First-principles data

At the DFT-r2SCAN level, the (100) facet of Li₂BeGeO₄ (I4̄) shows an ionization energy of 7.5 eV.
At the r2SCAN+rVV10 level, the (010) surface of Zn2InPN4 (Pmn21) shows an ionization energy of 5.2 eV.
According to r2SCAN+rVV10, the (101̄0) facet of LiBaP (P6₃/mmc) has an ionization energy of 3.2 eV.
At the r2SCAN+rVV10 level, the (100) facet of MgZn₂Te₃ (Imm2) shows an ionization energy of 5.8 eV.
At the DFT-r2SCAN level, the (100) facet of TiTaO₄ (I4₁md) shows an ionization energy of 4.3 eV.
According to DFT-r2SCAN, the (010) facet of Nd₂NCl₂F (Ibam) (remark: 4f levels left out) has an ionization energy of 6.1 eV.
At the r2SCAN+rVV10 level, the (102) surface of MgSnAsP (I212121) shows an ionization energy of 5.4 eV.
According to DFT-r2SCAN, the (001) facet of matlockite-type CaBrF has an ionization energy of 7.9 eV.
At the DFT-r2SCAN level, the (023̄) facet of Y₈BiSc₇O₂₄ (P1̄) shows an ionization energy of 5.5 eV.
At the DFT-r2SCAN level, the (110) facet of CdSnP₂ chalcopyrite shows an ionization energy of 5.5 eV.
At the r2SCAN+rVV10 level, the (110) surface of InAlBi2 (I-42d) shows an ionization energy of 4.4 eV.
At the DFT-r2SCAN level, the (001) facet of Al₂SiTe (C2/m) shows an ionization energy of 4.1 eV.
At the r2SCAN+rVV10 level, the (110) facet of chalcopyrite AgAlTe₂ shows an ionization energy of 5.6 eV.
According to DFT-r2SCAN, the (120) facet of MgHg₈Cd₇O₁₆ (C2/m) has an ionization energy of 5.4 eV.
According to r2SCAN+U, the (112̄0) facet of In₃VO₆ (R3̄) has an ionization energy of 4.9 eV.
According to r2SCAN+U, the (110) facet of CuNiMnO₄ (P4₃22) has an ionization energy of 5.6 eV.
According to DFT-r2SCAN, the (10-1) surface of CaPdO2 (C2/m) has an ionization energy of 4.8 eV.
According to DFT-r2SCAN, the (20-1) surface of Ga2Al2GeO8 (C2/m) has an ionization energy of 8.2 eV.
According to DFT-r2SCAN, the (100) facet of Ca₅Ge₂As₆ (Pbam) has an ionization energy of 3.1 eV.
Measurements on SiO2 (amorphous) find an ionisation energy of 9.4 eV. At the DFT-r2SCAN level, the (101) facet of keatite SiO₂ shows an ionization energy of 7.0 eV.
According to DFT-r2SCAN, the (110) facet of Ho₃Cu₃Sb₄ (I4̄3d) (remark: 4f levels left out) has an ionization energy of 3.5 eV.
According to DFT-r2SCAN, the (001) facet of Zn₂SiO₄ phase IV has an ionization energy of 7.5 eV.
At the r2SCAN+U level, the (010) surface of ZrVO4 (P2/c) shows an ionization energy of 6.2 eV.
At the DFT-r2SCAN level, the (201) facet of TlHgSe (C2/m) shows an ionization energy of 4.3 eV.
According to DFT-r2SCAN, the (111̄) facet of Mg₁₈Zn₈FeO₂₇ (C2/m) has an ionization energy of 2.5 eV.
According to r2SCAN+rVV10, the (001) facet of BaSn₂O₂(OH)₂ (P2₁/m) has an ionization energy of 5.4 eV.
According to r2SCAN+rVV10, the (101̄) facet of Ba₂Cu₂HfSe₅ (C2/m) has an ionization energy of 4.7 eV.
At the r2SCAN+rVV10 level, the (001) facet of Ca₂HgZn₂Se₅ (I4̄m2) shows an ionization energy of 6.3 eV.
At the DFT-r2SCAN level, the (0001) surface of CaSnSe2 (R-3m) shows an ionization energy of 4.5 eV.
At the DFT-r2SCAN level, the (010) surface of TiGeO4 (Cmmm) shows an ionization energy of 7.8 eV.
According to r2SCAN+rVV10, the (211) facet of Hg₂Sb₂O₇ pyrochlore has an ionization energy of 6.8 eV.
According to r2SCAN+rVV10, the (010) facet of PbZrO₄ (P2/c) has an ionization energy of 7.3 eV.